Calculated properties

CoPd2Te6 [P-31m]
functional: r2SCAN+rVV10
density of states at the Fermi level with spin-orbit coupling: 0.34 per eV per atom

Pm(CN2)Cl [P21/m]
functional: r2SCAN
density of states effective mass for electrons: 1.7 m_0
effective density of states at the conduction band edge at 300 K: 5.3e+19 per cm³
energy separation between the two lowest conduction bands: 0.68 eV
hole eff. mass: 3.2 m_0
density of states effective mass of holes: 6.8 m_0
N_v at 300 K: 4.5e+20 per cm³

PtU2S4 [Fdd2]
functional: r2SCAN
hole effective mass along c: 1.9 m_0
hole effective mass along [010]: 3.2 m_0
effective mass of holes in the a direction: 11 m_0

La9In3C2 [P-3m1]
functional: r2SCAN
n(La 5d) per atom summed over filled states: 2.1
normalized first moment of the occupied La 5d projected density of states about E_F: -1.55 eV
n(La 4f) per atom summed over filled states: 0.1
normalized first moment of the occupied La 4f projected density of states about E_F: -1.41 eV
n(In 5s) per atom summed over filled states: 1.2
normalized first moment of the occupied In 5s projected density of states about E_F: -5.04 eV

Ba3Ca4Au4 [Immm]
functional: r2SCAN
G: 9.6 GPa
Young's modulus E: 26.0 GPa
Poisson ratio (ν): 0.36
mass per unit volume: 6.20 g/cm3
bulk modulus (K): 30.9 GPa
A^U: 0.59

HgZnTe2 [R3m]
functional: r2SCAN+rVV10
electron mass m* in the basal (ab) plane: 0.045 m_0
electron effective mass along the c axis: 0.065 m_0

Ba2NpVO6 [C2/m]
functional: r2SCAN+U
largest spin magnetic moment in an atom-centered sphere: 1.79 μ_B

Fe3Rh2Ir4 [C2/m]
functional: r2SCAN
incompressibility: 265 GPa

Cs3TbEr2Se6 [C2/m]
functional: r2SCAN+rVV10 shifted to the HSE06 gap
remark: 4f levels left out
lowest photon energy with direct absorption coefficient α_dir ≥ 1 μm⁻¹: 3.35 eV
theoretical E_onset − E_g: 0.78 eV
lowest photon energy with direct absorption coefficient α_dir ≥ 10 μm⁻¹: 3.43 eV
α at 589 nm (direct transitions only): 0.00 per μm
ideal solar cell efficiency for a 0.5 μm thick absorber with direct absorption only: 1.5 %

Sr4InS5 [I4]
functional: r2SCAN+rVV10
elastic stiffness constant C16: -12.3 GPa

Ho2CuB4O10 [P21/c]
functional: r2SCAN
remark: 4f levels left out
formation energy relative to the convex hull: 1 meV per atom
mass per unit volume: 6.49 g/cm3
net magnetisation without the 4f contribution: 1 μB per formula unit

tungsten pentachloride [C2/m]
functional: r2SCAN+U+rVV10
mean atoms-in-molecules (AIM) basin volume for W: 11.8 Å³
mean atoms-in-molecules (AIM) basin volume for Cl: 28.2 Å³

PtAl [C2/m]
functional: r2SCAN
Fermi-level density of states: 0.18 per eV per atom

zirconium phosphite [P-3]
functional: r2SCAN+rVV10
elastic stiffness constant C11: 115 GPa
elastic stiffness constant C12: -12.5 GPa
elastic stiffness constant C13: 21.1 GPa
elastic stiffness constant C33: 22.3 GPa
elastic stiffness constant C44: 18.7 GPa
elastic stiffness constant C14: 13.1 GPa

Cs2RbCu2F7 [I4/mmm]
functional: r2SCAN
magnetic moment per atom: 0.00 μB per atom

C7H12ClCuN5O6 [P-1]
functional: r2SCAN+rVV10
local magnetic moment on Cu: 0.61 μ_B
local magnetic moment on Cl: 0.07 μ_B